Simulation summary

triclinic Ti4YN5 (space group P-1) was studied in r2SCAN, where its E_form equals -1.85 eV per atom.